DFT results

## α-cristobalite SiO2(101) with 4.9 single silanols per nm², surface O atom (bonded to Si, and to Si of the adsorbate; 0.1 Å above the adsorbate-free surface's top heavy atom) beside the adsorbed product of the step O-SiHCl2* + H2O → O-SiHCl(OH)* + HCl (earlier: SiHCl3 binds at O-H and loses Cl as HCl), coverage 0.61 per nm²
r2SCAN+rVV10 results
remark: the product may have lower forms
bond length O-Si: 1.61 Å
bond length O-Si (to the adsorbate): 1.61 Å